Calculated properties

With DFT (r2SCAN), we obtain for tetragonal GeAs a bulk elastic modulus of 72 GPa. Calculations on CsKC2 (Pnma) with DFT (r2SCAN) yield a bulk elastic modulus of 20 GPa.